{"compound": "zinc tin oxide ZnSn2O5", "space_group": "C2/c, monoclinic", "method": "GGA-PBEsol", "m_e* [m₀]": 0.23}
{"compound": "B6PBi3Sb2", "space_group": "P3m1", "system": "+1.6% uniaxial strain along [1-100]", "method": "GGA-PBEsol", "mean atomic volume [Å^3/atom]": 18}
{"compound": "RbLiGeF6", "space_group": "P312, trigonal", "system": "(11-20) biaxial strain, ε_∥ = +3%, ε_⊥ = 0", "method": "GGA-PBEsol", "optical absorption threshold at 10 per micron [eV]": 6.923, "reflectance at 589 nm [%]": 2.917, "refractive index at 589 nm": 1.412, "extinction coefficient at 589 nm": 0.000, "refractive index at 193 nm": 1.617, "extinction coefficient at 193 nm": 0.014}
{"compound": "Mn2Ni3 intermetallic", "space_group": "R-3m, rhombohedral", "system": "(10-10) biaxial strain, ε_∥ = -3.6%, ε_⊥ = 0", "method": "r²SCAN", "remark": "doubtful", "net magnetization [Bohr magnetons per atom]": 0.8}
{"compound": "Y2Mo2O7 pyrochlore", "system": "(001) in-plane biaxial strain of +1%", "method": "r²SCAN", "density of electronic states g(E) within roughly 0.4 eV on either side of the Fermi level [states/eV per atom]": 0.223, "spin polarization near E_F [%]": 99.97, "highest spin magnetic moment among all atomic sites [μB]": 1.767, "E_strained − E_unstrained [meV per atom]": 2.494, "average in-plane stress (σ_xx + σ_yy)/2 (tensile > 0) [GPa]": 3.475}
{"compound": "indium gallium arsenide In2Ga3As5", "space_group": "Imm2, orthorhombic", "method": "r2SCANh", "computed minimum direct band gap [eV]": 0.839, "experimental value": "Ga0.6In0.4As (alloy, F-43m): band gap = 0.9 eV (polycrystal, direct, n-type, extrapolated to 0 K, optical absorption)"}
{"compound": "K2InBr4Cl", "space_group": "I4mm", "method": "HSE06", "computed band gap E_g [eV]": 3.9}
{"compound": "Ba2Ge2AsP3", "space_group": "C2", "system": "+0.8% uniaxial strain along [001]", "method": "HSE06", "mean atomic volume [Å^3/atom]": 27}
{"compound": "LaIrRhPt3", "space_group": "Imma", "method": "r²SCAN", "incompressibility [GPa]": 203}
{"compound": "HfRuRhIn", "space_group": "P-43m", "system": "+1.5% biaxial strain in the (111) plane", "method": "GGA-PBEsol", "computed band gap E_g [eV]": 0.0}
{"compound": "sodium iron hydride NaFeH3", "space_group": "P63/mmc, hexagonal", "system": "uudd state", "method": "AM05", "highest spin magnetic moment among all atomic sites [μB]": 0.272}
{"compound": "cesium chromium telluride CsCrTe2", "space_group": "R3m, rhombohedral", "system": "(0001) in-plane biaxial strain of +1%", "method": "GGA-PBEsol", "mean atomic volume [Å^3/atom]": 32}
{"compound": "Ti6Co5Cu intermetallic", "space_group": "Immm, orthorhombic", "method": "r²SCAN", "density of electronic states g(E) within roughly 0.4 eV on either side of the Fermi level [states/eV per atom]": 0.702, "spin polarization near E_F [%]": 45.34, "highest spin magnetic moment among all atomic sites [μB]": 1.316}
{"compound": "Ti3Ni2Cu intermetallic", "space_group": "P-3m1, trigonal", "method": "LDA", "density of electronic states g(E) within roughly 0.2 eV on either side of the Fermi level [states/eV per atom]": 1.299}
{"compound": "C10H16N2Se2", "space_group": "P-1, triclinic", "system": "at 1 GPa", "method": "BEEF-vdW", "m_e* [m₀]": 2.29}
{"compound": "Cs4Li2PBi", "space_group": "Amm2, orthorhombic", "method": "GGA-PBEsol", "formation enthalpy [eV/atom]": -0.4}